Computed values

formula	theory	remark	log10 solute diff. coeff. (cm2/s)
Pb in a dilute Ir–Pb alloy at 675 °C and −0.5 GPa	PBEsol barriers and modes in the five-frequency model	positive pressure is hydrostatic tension	-23.77
Sb in a dilute Ir–Sb alloy at 800 °C and +0.9 GPa	PBEsol barriers and modes in the five-frequency model	positive pressure is hydrostatic tension	-21.45
Zr in a dilute Cu–Zr alloy at 244 °C and −1.5 GPa	PBEsol barriers and modes in the five-frequency model	positive pressure is hydrostatic tension	-18.64
Zr solute in Al at T = 550 °C	PBEsol barriers and modes in the five-frequency model	-	-13.28
In in a dilute Ag–In alloy at 425 °C and +0.7 GPa	PBEsol barriers and modes in the five-frequency model	positive pressure is hydrostatic tension	-13.34
Pb in a dilute Ag–Pb alloy at 100 °C and −0.8 GPa	PBEsol barriers and modes in the five-frequency model	positive pressure is hydrostatic tension	-23.52
Au in a dilute Al–Au alloy at 245 °C and +0.4 GPa	PBEsol barriers and modes in the five-frequency model	positive pressure is hydrostatic tension	-13.61
Pb in Cu at 300 °C and −0.5 GPa	PBEsol barriers and modes in the five-frequency model	positive pressure is hydrostatic tension	-16.77
Sb in a dilute Ag–Sb alloy at 405 °C and −0.5 GPa	PBEsol barriers and modes in the five-frequency model	positive pressure is hydrostatic tension	-13.86
Mg in a dilute Al–Mg alloy at 250 °C and −0.5 GPa	PBEsol barriers and modes in the five-frequency model	positive pressure is hydrostatic tension	-14.73
Cu solute in Rh at T = 770 °C	PBEsol barriers and modes in the five-frequency model	-	-20.46
Hf in a dilute Rh–Hf alloy at 770 °C and +0.2 GPa	PBEsol barriers and modes in the five-frequency model	positive pressure is hydrostatic tension	-20.12
Tl solute in Cu at T = 200 °C	PBEsol barriers and modes in the five-frequency model	-	-20.95
Sn solute in Cu at T = 425 °C	PBEsol barriers and modes in the five-frequency model	-	-14.89